Computed values

harmonic transition-state theory on rev-vdW-DF2 run on Nb(CH3)3Cl2(ads) → Nb(CH2)(CH3)2Cl2(ads) + H(ads) on NbSi2(10-12) (Si termination, Si precoverage 13.7 nm⁻²), simulation cell of 1.53 nm² in the surface plane (remark: this method missed its lab check on clean surfaces' barriers; an adsorbed state may be short-lived; a ligand has nearly left the adsorbed molecule; the layer has a lower arrangement that the search missed; may be too fast, as any rise to the separated fragments isn't counted) finished: log10 of the forward rate constant in s⁻¹ at 200 °C = 0.9, log10 of the forward rate constant in s⁻¹ at 300 °C = 3.0, log10 of the forward rate constant in s⁻¹ at 400 °C = 4.5
harmonic transition-state theory on optB88-vdW//rev-vdW-DF2 run on the reaction Al(N(CH3)2)2(iPr-amd)* → Al(N(CH3)2)2* + iPr-amd* on Al/Cu-terminated θ-CuAl2(101), iPr-amd: N,N'-diisopropylacetamidinate (remark: the same calculation in rev-vdW-DF2 missed its lab check on barriers; the surface itself rearranges; DFT didn't follow the whole path) finished: log10 of the forward rate constant in s⁻¹ at 200 °C = -1.3, log10 of the forward rate constant in s⁻¹ at 300 °C = 1.1, log10 of the forward rate constant in s⁻¹ at 400 °C = 2.7, lg(k_rev/s⁻¹) at 300 °C, site-normalised, unit coverages = 1.5, log10 of the reactive uptake coefficient per gas-surface collision at T = 300 °C = -3.4
harmonic transition-state theory on RPBE//rev-vdW-DF2 run on surface Ni(PF3)4 splitting into Ni(PF3)3 and PF3, all adsorbed, on Ni/Si-terminated NiSi(111) precovered with 2.6 N(CH3)2 per nm², simulation cell of 1.54 nm² in the surface plane (remark: no saddle was found on the path; may be too fast, as any rise to the separated fragments isn't counted; the reactant is unbound in this method, so this means little) finished: log10 of the forward rate constant in s⁻¹ at 200 °C = -1.9, log10 of the forward rate constant in s⁻¹ at 300 °C = 1.0, log10 of the forward rate constant in s⁻¹ at 400 °C = 3.1
harmonic transition-state theory on r²SCAN+rVV10//rev-vdW-DF2 run on dissociation of adsorbed Si2H6 into adsorbed SiH3SiH2 and H on the Br-covered, Si-terminated TaSi2(10-12) surface (7.9 Br nm⁻²), simulation cell of 1.53 nm² in the surface plane (remark: the same calculation in rev-vdW-DF2 missed its lab check on clean surfaces' barriers; the surface itself rearranges; it may split as it lands; the layer has a lower arrangement that the search missed; the saddle has no imaginary mode on a rigid slab; the layer rearranges into a higher form than its reference, and a lower one may exist; may include a further rebuilding of the surface; DFT didn't follow the whole path) finished: log10 of the forward rate constant in s⁻¹ at 200 °C = -0.2, log10 of the forward rate constant in s⁻¹ at 300 °C = 1.6, log10 of the forward rate constant in s⁻¹ at 400 °C = 2.9
harmonic transition-state theory on RPBE//rev-vdW-DF2 run on the reaction Ru(cymene)(tmm)* → Ru(cyclo[C(CH(CH3)2)CHCHC(CH2)CHCH])(tmm)* + H* on Ru(0001) precovered with 1.9 tmm per nm², 1.59 nm² cell, cymene: p-cymene, tmm: trimethylenemethane (remark: the barrier may be too high, as the path starts above the reactants' lowest state; may be too fast, as any rise to the separated fragments isn't counted; the reactant is unbound in this method, so this means little) finished: log10 of the forward rate constant in s⁻¹ at 200 °C = -16.1, log10 of the forward rate constant in s⁻¹ at 300 °C = -11.2, log10 of the forward rate constant in s⁻¹ at 400 °C = -7.8
harmonic transition-state theory on RPBE//rev-vdW-DF2 run on SiHI2* → SiI2* + H* on the Mo/Si-terminated (110) surface of tetragonal MoSi2 finished: log10 of the forward rate constant in s⁻¹ at 200 °C = 4.9, log10 of the forward rate constant in s⁻¹ at 300 °C = 6.4, log10 of the forward rate constant in s⁻¹ at 400 °C = 7.4, lg(k_rev/s⁻¹) at 300 °C, site-normalised, unit coverages = 8.2
harmonic transition-state theory on rev-vdW-DF2 run on reaction Rh(MeCp)(chd)* → Rh(cyclo[C(CH2)CHCHCHCH])(chd)* + H* on Rh(100), chd: 1,3-cyclohexadiene (remark: this method missed its lab check on barriers; an adsorbed state has a lower form, perhaps behind a barrier) finished: log10 of the forward rate constant in s⁻¹ at 200 °C = 10.1, log10 of the forward rate constant in s⁻¹ at 300 °C = 10.6, log10 of the forward rate constant in s⁻¹ at 400 °C = 10.9
harmonic transition-state theory on optB88-vdW//rev-vdW-DF2 run on SiI3N(CH3)2(a) → SiI2N(CH3)2(a) + I(a) on Ti5Si3(0001)-Si/Ti (remark: the same calculation in rev-vdW-DF2 missed its lab check on barriers; the program warned about an electronic state; it probably has a faster way to split; the saddle is mainly another motion than the bond's breaking) finished: log10 of the forward rate constant in s⁻¹ at 200 °C = 11.8, log10 of the forward rate constant in s⁻¹ at 300 °C = 11.9, log10 of the forward rate constant in s⁻¹ at 400 °C = 11.9, lg(k_rev/s⁻¹) at 300 °C, site-normalised, unit coverages = -21.3, log10 of the reactive uptake coefficient per gas-surface collision at T = 300 °C = 0.0
harmonic transition-state theory on rev-vdW-DF2 run on the reaction Hf(NH)F4* → HfF4* + NH* on Hf/N-terminated HfN(100) (remark: this method missed its lab check on barriers) finished: log10 of the forward rate constant in s⁻¹ at 200 °C = -12.0, log10 of the forward rate constant in s⁻¹ at 300 °C = -7.6, log10 of the forward rate constant in s⁻¹ at 400 °C = -4.6, lg(k_rev/s⁻¹) at 300 °C, site-normalised, unit coverages = 9.2
harmonic transition-state theory on optB88-vdW//rev-vdW-DF2 run on elementary step AlCl3* + * → AlCl2* + Cl* on Mo(110) (remark: the same calculation in rev-vdW-DF2 missed its lab check on barriers; it probably has a faster way to split; no saddle, as the path falls straight to the products; further bonds break past the saddle) finished: log10 of the forward rate constant in s⁻¹ at 200 °C = 9.8, log10 of the forward rate constant in s⁻¹ at 300 °C = 10.2, log10 of the forward rate constant in s⁻¹ at 400 °C = 10.4, lg(k_rev/s⁻¹) at 300 °C, site-normalised, unit coverages = 6.7, log10 of the reactive uptake coefficient per gas-surface collision at T = 300 °C = 0.0
harmonic transition-state theory on optB88-vdW//rev-vdW-DF2 run on Cu(CH3CH(CH2)CH3)* → Cu* + CH3CH(CH2)CH3* at the Al/Cu-terminated η2-CuAl(001) surface, with axes labelled so that b < c < a (remark: the same calculation in rev-vdW-DF2 missed its lab check on barriers) finished: log10 of the forward rate constant in s⁻¹ at 200 °C = 5.7, log10 of the forward rate constant in s⁻¹ at 300 °C = 6.9, log10 of the forward rate constant in s⁻¹ at 400 °C = 7.7, lg(k_rev/s⁻¹) at 300 °C, site-normalised, unit coverages = 6.4
harmonic transition-state theory on RPBE//rev-vdW-DF2 run on *CHCHCHCC + *O → *CCHCHCC + *OH on Ir(100) (remark: a lower minimum lies just before the saddle) finished: log10 of the forward reaction rate per site in s⁻¹ at unit coverages and 200 °C = 7.7, log10 of the forward reaction rate per site in s⁻¹ at unit coverages and 300 °C = 8.6, log10 of the forward reaction rate per site in s⁻¹ at unit coverages and 400 °C = 9.2
harmonic transition-state theory on optB88-vdW//rev-vdW-DF2 run on reaction Cu(P(CH3)3)(Cp)* → Cu(Cp)* + P(CH3)3* on Cu(111) (remark: the same calculation in rev-vdW-DF2 missed its lab check on barriers) finished: log10 of the forward rate constant in s⁻¹ at 200 °C = 7.4, log10 of the forward rate constant in s⁻¹ at 300 °C = 8.2, log10 of the forward rate constant in s⁻¹ at 400 °C = 8.7, lg(k_rev/s⁻¹) at 300 °C, site-normalised, unit coverages = 6.7, log10 of the reactive uptake coefficient per gas-surface collision at T = 300 °C = 0.0
harmonic transition-state theory on optB88-vdW//rev-vdW-DF2 run on the reaction SiBr3Cl* → SiBr3* + Cl* on Si-terminated ZrSi2(021) (axes c < a < b) (remark: the same calculation in rev-vdW-DF2 missed its lab check on barriers; DFT didn't follow the whole path) finished: log10 of the forward rate constant in s⁻¹ at 200 °C = 9.9, log10 of the forward rate constant in s⁻¹ at 300 °C = 10.3, log10 of the forward rate constant in s⁻¹ at 400 °C = 10.6, lg(k_rev/s⁻¹) at 300 °C, site-normalised, unit coverages = -4.3, log10 of the reactive uptake coefficient per gas-surface collision at T = 300 °C = -1.8
harmonic transition-state theory on r²SCAN+rVV10//rev-vdW-DF2 run on MoI4* + SiCl3* → MoI3* + SiCl3I* on Mo5Si3(110) (Si termination) (remark: the same calculation in rev-vdW-DF2 missed its lab check on barriers; only an estimate, as no saddle converged) finished: log10 of the forward reaction rate per site in s⁻¹ at unit coverages and 200 °C = -16.3, log10 of the forward reaction rate per site in s⁻¹ at unit coverages and 300 °C = -10.9, log10 of the forward reaction rate per site in s⁻¹ at unit coverages and 400 °C = -7.1, lg(k_rev/s⁻¹) at 300 °C, site-normalised, unit coverages = -16.5
harmonic transition-state theory on optB88-vdW//rev-vdW-DF2 run on cleavage of fluorine from surface-bound SiF2CH3, with SiFCH3 and F both staying adsorbed, on tetragonal WSi2(112) terminated by silicon (remark: the same calculation in rev-vdW-DF2 missed its lab check on barriers; the surface itself rearranges; the barrier may be far too high, as the top wasn't joined to the reactant; no saddle, as the path falls straight to the products) finished: log10 of the forward rate constant in s⁻¹ at 200 °C = 7.2, log10 of the forward rate constant in s⁻¹ at 300 °C = 8.0, log10 of the forward rate constant in s⁻¹ at 400 °C = 8.6, lg(k_rev/s⁻¹) at 300 °C, site-normalised, unit coverages = 7.4
harmonic transition-state theory on r²SCAN+rVV10//rev-vdW-DF2 run on reaction ZrI4* + Al* → ZrI3* + AlI* on Al-terminated D023-ZrAl3(110) (remark: the same calculation in rev-vdW-DF2 missed its lab check on barriers; the saddle is only one stage's, and another may be higher; DFT didn't follow the whole path) finished: log10 of the forward reaction rate per site in s⁻¹ at unit coverages and 200 °C = 5.2, log10 of the forward reaction rate per site in s⁻¹ at unit coverages and 300 °C = 6.6, log10 of the forward reaction rate per site in s⁻¹ at unit coverages and 400 °C = 7.5, lg(k_rev/s⁻¹) at 300 °C, site-normalised, unit coverages = 10.3
harmonic transition-state theory on optB88-vdW//rev-vdW-DF2 run on the reaction Al(N(CH3)2)2(Cp)* → Al(N(CH3)2)(Cp)* + N(CH3)2* on Al/Ru-terminated RuAl(110) (remark: the same calculation in rev-vdW-DF2 missed its lab check on barriers; an adsorbate's ring lies on the surface, and has nearly left its metal) finished: log10 of the forward rate constant in s⁻¹ at 200 °C = 0.6, log10 of the forward rate constant in s⁻¹ at 300 °C = 2.8, log10 of the forward rate constant in s⁻¹ at 400 °C = 4.4, lg(k_rev/s⁻¹) at 300 °C, site-normalised, unit coverages = 6.8
harmonic transition-state theory on optB88-vdW//rev-vdW-DF2 run on the reaction Sc(Me-amd)Cp2* → ScCp2* + Me-amd* on Al/Sc-terminated Al3Sc(111) precovered with 2.0 Me-amd per nm², 2.03 nm² cell, Me-amd: N,N'-dimethylacetamidinate (remark: the same calculation in rev-vdW-DF2 missed its lab check on clean surfaces' barriers; may be too fast, as any rise to the separated fragments isn't counted) finished: log10 of the forward rate constant in s⁻¹ at 200 °C = -16.9, log10 of the forward rate constant in s⁻¹ at 300 °C = -12.3, log10 of the forward rate constant in s⁻¹ at 400 °C = -9.1, log10 of the reactive sticking probability at 300 °C, assuming no blocking by the layer = -21.8
harmonic transition-state theory on optB88-vdW//rev-vdW-DF2 run on reaction cyclo[C(CH2CH3)CH2CH2CH2CH2]* → cyclo[C(CH2CH3)CH2CH2CH2CH]* + H* on Al-terminated NiAl(100) (remark: the same calculation in rev-vdW-DF2 missed its lab check on barriers) finished: log10 of the forward rate constant in s⁻¹ at 200 °C = 4.3, log10 of the forward rate constant in s⁻¹ at 300 °C = 6.0, log10 of the forward rate constant in s⁻¹ at 400 °C = 7.2, lg(k_rev/s⁻¹) at 300 °C, site-normalised, unit coverages = -0.7
harmonic transition-state theory on rev-vdW-DF2 run on splitting of CHCHCCHCHCHC* into co-products CCHCHCHC* and C2H2* on the (111) face of platinum (remark: this method missed its lab check on barriers) finished: log10 of the forward rate constant in s⁻¹ at 200 °C = 0.2, log10 of the forward rate constant in s⁻¹ at 300 °C = 2.6, log10 of the forward rate constant in s⁻¹ at 400 °C = 4.3, lg(k_rev/s⁻¹) at 300 °C, site-normalised, unit coverages = 0.8
harmonic transition-state theory on RPBE//rev-vdW-DF2 run on Al(CH3)2Cl* dissociation to Al(CH3)Cl* + CH3* on Ni2Al3(10-11)-Al finished: log10 of the forward rate constant in s⁻¹ at 200 °C = 10.1, log10 of the forward rate constant in s⁻¹ at 300 °C = 10.6, log10 of the forward rate constant in s⁻¹ at 400 °C = 10.9, lg(k_rev/s⁻¹) at 300 °C, site-normalised, unit coverages = 6.5, log10 of the reactive uptake coefficient per gas-surface collision at T = 300 °C = -0.2
harmonic transition-state theory on optB88-vdW//rev-vdW-DF2 run on reaction Si2H6* → 2 SiH3* on Si-terminated CoSi2(111) precovered with 3.4 (EtCp) per nm², simulation cell of 1.49 nm² in the surface plane (remark: the same calculation in rev-vdW-DF2 missed its lab check on clean surfaces' barriers; the layer has a lower arrangement that the search missed; DFT didn't follow the whole path) finished: log10 of the forward rate constant in s⁻¹ at 200 °C = -13.3, log10 of the forward rate constant in s⁻¹ at 300 °C = -9.2, log10 of the forward rate constant in s⁻¹ at 400 °C = -6.3, log10 of the reactive sticking probability at 300 °C, assuming no blocking by the layer = -20.1
harmonic transition-state theory on RPBE//rev-vdW-DF2 run on dissociation of adsorbed Al(CH3)2Cl into adsorbed Al(CH3)2 and Cl on the C-covered, Al-terminated Al3Ta(110) surface (8.6 C nm⁻²), simulation cell of 1.4 nm² in the surface plane (remark: the surface itself rearranges; an adsorbed state may be short-lived; it may split as it lands; the layer has a lower arrangement that the search missed; may include a further rebuilding of the surface; further bonds break past the saddle) finished: log10 of the forward rate constant in s⁻¹ at 200 °C = 7.8, log10 of the forward rate constant in s⁻¹ at 300 °C = 8.7, log10 of the forward rate constant in s⁻¹ at 400 °C = 9.4
harmonic transition-state theory on RPBE//rev-vdW-DF2 run on SiH3N(CH3)2(ad) → SiH2N(CH3)2(ad) + H(ad) on Co/Si-terminated CoSi(100) precovered with 8.5 × 10¹⁴ Cl atoms/cm², simulation cell of 1.17 nm² in the surface plane (remark: the surface itself rearranges; the layer rearranges into a higher form than its reference, and a lower one may exist; may be too fast, as any rise to the separated fragments isn't counted; the reactant is unbound in this method, so this means little) finished: log10 of the forward rate constant in s⁻¹ at 200 °C = -5.8, log10 of the forward rate constant in s⁻¹ at 300 °C = -2.8, log10 of the forward rate constant in s⁻¹ at 400 °C = -0.7
harmonic transition-state theory on r²SCAN+rVV10//rev-vdW-DF2 run on reaction Ti(CH3)2Cp2* → Ti(cyclo[CCHCHCHCH])(CH3)2(Cp)* + H* on Si-terminated C54-TiSi2(111) precovered with 13.2 H per nm², simulation cell of 1.82 nm² in the surface plane (remark: the same calculation in rev-vdW-DF2 missed its lab check on clean surfaces' barriers; the surface itself rearranges; the layer rearranges into a lower form than its reference; the layer has a lower arrangement that the search missed; counts from the reactant's rearranged layer; the top may be too high, as its layer is in a higher form than the reactant's; the search may have missed a lower arrangement of the layer; may include a further rebuilding of the surface; may be too fast, as any rise to the separated fragments isn't counted) finished: log10 of the forward rate constant in s⁻¹ at 200 °C = -4.9, log10 of the forward rate constant in s⁻¹ at 300 °C = -2.0, log10 of the forward rate constant in s⁻¹ at 400 °C = 0.1
harmonic transition-state theory on r²SCAN+rVV10//rev-vdW-DF2 run on Cl elimination from adsorbed SiCl4 to adsorbed SiCl3 on Si-terminated PtSi(011) (lattice axes b < a < c) carrying 17.7 Pt/nm², simulation cell of 1.58 nm² in the surface plane (remark: the same calculation in rev-vdW-DF2 missed its lab check on clean surfaces' barriers; the saddle is mainly another motion than the bond's breaking; may be too fast, as any rise to the separated fragments isn't counted) finished: log10 of the forward rate constant in s⁻¹ at 200 °C = 9.4, log10 of the forward rate constant in s⁻¹ at 300 °C = 9.9, log10 of the forward rate constant in s⁻¹ at 400 °C = 10.2, log10 of the reactive uptake coefficient per gas-surface collision at T = 300 °C = 0.0
harmonic transition-state theory on rev-vdW-DF2 run on the reaction C2H2* → 2 CH* on Si-terminated Mo3Si(110) precovered with 17.7 Si per nm², 1.35 nm² cell (remark: this method missed its lab check on clean surfaces' barriers; the surface itself rearranges; the search may have missed a lower arrangement of the layer; the barrier may be too low, as DFT didn't follow the whole path) finished: log10 of the forward rate constant in s⁻¹ at 200 °C = -1.8, log10 of the forward rate constant in s⁻¹ at 300 °C = 0.8, log10 of the forward rate constant in s⁻¹ at 400 °C = 2.7, log10 of the reactive uptake coefficient per gas-surface collision at T = 300 °C = 0.0